With PBEsol, we obtain for Cd1 K1 Li1 O2 (space group P3m1) a softest optical mode frequency at q = 0 (negative if unstable) of 99.67 1/cm.

Calculations on S1 Se2 Zn3 (space group Immm) with r2SCAN yield an atomic volume of 17.9 A^3/atom.

Calculations on Al1 Bi1 Se2 (space group C2/c) (on the lattice of AlBiS2) with MACE-MPA-0 (machine-learned potential) yield a highest Gamma-point phonon wavenumber of the calculated cell of 387.3 1/cm.

Calculations on Al1 Cu1 (space group P6/mmm) (-1.2% uniaxial strain along [1-100]) with TM yield a DOS within ~0.2 eV of E_F of 0.304 states/eV per atom, a strain energy E_s of 0.909 meV atom⁻¹ and a σ (uniaxial, tension positive) of -1.416 GPa.